{"compound": "RbKC2O2", "space_group": "Cmcm, no. 63", "method": "SCAN", "remark": "doubtful: it includes the strain energy of another functional's geometry", "heat of formation [eV/atom]": -0.97}
{"compound": "Cu3CoSe4", "space_group": "P-43m, no. 215", "method": "DFT-r2SCAN", "remark": "doubtful: it includes the strain energy of another functional's geometry", "heat of formation [eV/atom]": -0.19}
{"compound": "CsKPdH4", "space_group": "I-4m2, no. 119", "method": "SCAN+rVV10", "remark": "doubtful: it includes the strain energy of another functional's geometry", "heat of formation [eV/atom]": -0.35}
{"compound": "Lu4SnGeTe2", "space_group": "I-4, no. 82", "method": "MACE-MPA-0 (machine-learned potential)", "heat of formation [eV/atom]": -0.49}
{"compound": "Hf6CN", "space_group": "P312, no. 149", "method": "rMS-RPBEl", "heat of formation [eV/atom]": -0.67}
{"compound": "beta′-Mg9Si5", "method": "AM05", "remark": "doubtful: it includes the strain energy of another functional's geometry", "heat of formation [eV/atom]": -0.10}
{"compound": "In3Al3N5As", "space_group": "Cm, no. 8", "method": "PET-OMat-S (machine-learned potential)", "heat of formation [eV/atom]": -0.35}
{"compound": "CrPO5", "space_group": "P4/n, no. 85", "system": "2D form, 1 layer", "method": "DFT (LDA)", "remark": "doubtful: it includes the strain energy of another functional's geometry", "heat of formation [eV/atom]": -2.15}